First-principles data

Formula & Symmetry & System & Method & Remark & Result \\
\hline
As1 Ga1 & F4̄3m, no. 216 & P_As at the As core of the 30° Shockley partial dislocation, Burgers vector 1/6⟨112⟩, line along ⟨110⟩, glide plane (111), core structure: glide set, with its core atoms paired along the line, one defect per 16.0 Å of line & HSE06 on r2SCAN geometries & the same calculation in r2SCAN missed its lab check in Si & defect–dislocation binding energy for q = 0, positive for attraction 0.11 eV \\
gaseous tert-butanol (tBuOH) & - & C atom (bonded to 3 H and C; one of 3 alike), isolated molecule & CCSD(T) with a fixed core hole on r2SCAN+rVV10 geometries & - & C 1s binding energy shift relative to C bonded to 4 H in gas-phase CH₄ -0.28 eV \\
W on Ru(0001)-supported pseudomorphic bilayer Re (one adatom) & - & - & r2SCAN+rVV10 & the added element's arrangement is assumed & shortest adatom–Re bond length at the saddle point of the hop with the lowest activation energy 2.35 Å; perpendicular height at the transition state for the most favourable hop, referenced to the clean surface's highest atom 1.86 Å; Bader charge at the saddle point of the lowest-barrier hop 0.18 e; size of the adatom's Hirshfeld spin moment at the activated state of the easiest hop 0.00 Bohr magnetons \\
reactant complex (RC) for the ligand-exchange reaction WH(CH₃)₅ + BH₃ → WH₂(CH₃)₄ + BH₂CH₃ in the gas phase & - & in the singlet electronic state & ωB97X-D3(BJ) & - & ΔS(298 K, 1 bar) relative to separated reactants -177.1 J/(mol K); r(W–B) for the extra bond linking the two reactants 2.47 Å; MBO(W–B) for the additional bond between reactants 1 and 2 0.50; r(H–B) for the extra bond linking the two reactants 1.30 Å; MBO(H–B) for the additional bond between reactants 1 and 2 0.52; q_Hirshfeld (first reactant fragment) 0.21 e \\
amorphous SiO2 with 4.1 OH per nm² & - & band of the antisymmetric Si-O stretch of O bonded to Mo and Si (one mode per cell) at the reacting site after the step O-H* + (O)2MoCl3* → (O)3MoCl2* + HCl (earlier: MoCl5 binds at O-H and loses Cl as HCl, then the grafted group loses Cl as HCl to another O-H), 1.5 nm² cell & rev-vdW-DF2 & not checked against measurements; one small patch, and a learned potential made the glass; the product may have lower forms & IIR per cell (E ⊥ surface) 1.4 km/mol \\
Ga1 N1 & P6₃mc, no. 186 & ordered alloy with Si substituting for 1 of 8 Ga atoms, hexagonal wurtzite, P3m1-symmetric Ga₇SiN₈ cell with no net charge, stretched along [0001], free of lateral and shear stress & r²SCAN & - & volumetric strain at a tensile strain of 1% 0.5 %; volumetric strain at a tensile strain of 2.5% 1.3 %; volumetric strain at a tensile strain of 5% 2.8 %; volumetric strain at a tensile strain of 7.5% 4.3 %; volumetric strain at a tensile strain of 10% 6.0 %; volumetric strain at a tensile strain of 11.9% 7.4 % \\
the gas-phase dissociation Ta(NH2)5 → Ta(NH2)4 + NH2 & - & - & CCSD(T)//ωB97X-D3(BJ) & not checked against measurements & BDE at 0 K 3.64 eV \\
bare θ-TaN(0001), ending in Ta & - & surface Ta atom (bonded to H and 3 N; level with the adsorbate-free surface's top heavy atom; one of 2 alike) beside reacted EtSH (split into C2H5 (on Ta), S (on Ta) and H (on Ta)), adsorbed at an areal density of 1.12/nm² & r2SCAN on r2SCAN+rVV10 geometries & the surface is metastable, as it has a lower form; other products may be lower & Q_Bader of Ta (ground state) 0.99 e; Bader charge of Ta with the core hole (hole charge included) 0.28 e; highest minus lowest initial-state Ta 4f7/2 core-level shift (CLS) among like atoms 0.16 eV \\
Hf1 O4 Zr1 & Pc, no. 7 & complex formed by a fluorine substitutional on oxygen and an aluminum substitutional on hafnium, polar orthorhombic phase, Hf and Zr in alternate (001) planes, charge -1, spin 1/2, on the O site with 2 Hf and 1 Zr at a mean 2.11 Å, about C1 symmetry, nucleus: Hf with 7 O at 2.06 to 2.33 Å, 3.26 Å from the atom with the most spin & r2SCAN on HSE06 geometries & - & net unpaired spin inside the atomic Voronoi polyhedron 0.082 electrons \\
gaseous Pd(NH2)(acac) & - & name: (acetylacetonato)(amido)palladium & ωB97M-V without VV10//ωB97X-D3(BJ) & not checked against measurements & isotropic static electronic polarizability 17.9 Å3 \\
reaction Al(C2H5)3* → Al(C2H5)2* + C2H5* on Al-terminated θ-CuAl2(001) precovered with 1.1 iPr-amd per nm² & - & 1.83 nm² cell, iPr-amd: N,N'-diisopropylacetamidinate & optB88-vdW//rev-vdW-DF2 & the same calculation in rev-vdW-DF2 missed its lab check on clean surfaces' barriers; no saddle was found on the path; the clean surface's cell may differ in width & gas-referenced peak energy of the proposed pathway relative to that on the bare surface -0.21 eV \\
the reaction Mo(PhEt)2* → Mo(cyclo[C(CHCH3)CHCHCHCHCH])(PhEt)* + H* on Mo(321) precovered with 5.4 CO per nm² & - & 1.67 nm² cell, PhEt: ethylbenzene & rev-vdW-DF2 & the barrier may be too low, as DFT didn't follow the whole path & TS C···H distance (bond cleavage) 1.59 Å; ν_imag of the transition state (magnitude, slab frozen) 861 cm⁻¹; total net Bader charge of the adsorbed species in the TS geometry -1.03 e; ΔZPE‡ (forward) -0.11 eV \\
single interstitial Pt atom in a-NbN & - & initially placed in the largest voids and relaxed, averaged over sites & PBEsol on r2SCAN geometries & not checked against measurements; a learned potential made the glass; the glass settled further at some sites & heat of solution relative to bulk Pt 0.57 eV \\
a free-standing (011) film of 8 cation layers cut from polar orthorhombic (Pca21) HfO2 & - & polar axis c, with 1 × (O replaced by 2 Cl) on each face per 37 Å² cell & r2SCAN+rVV10 & not checked against measurements; the bare film is only metastable; it may have no barrier to the lower form; only metastable & IP − IP_bare (each from the bulk valence band edge and averaged over both faces) 2.39 eV \\
gaseous LaCp2(SiH3) & - & name: bis(cyclopentadienyl)(silyl)lanthanum & ωB97X-D3(BJ) & - & smallest lanthanum–carbon internuclear separation (central atom to ligand) 2.737 Å; maximum La–C distance (central atom to ligand) 2.785 Å; r(La-Si) 2.979 Å; Cnt–La–Cnt angle (Cnt = cyclopentadienyl centroid) 131 deg; angle subtended at La by the cyclopentadienyl ring centre and the Si atom 100 deg \\
N substituting for O, with H added, near the a-Al₂O₃/a-InGaZnO₄ interface & - & 0.2 Å from interface 1 on the amorphous InGaZnO₄ side & HSE & one site in one model & total spin moment in charge state +2 0.00 Bohr magnetons \\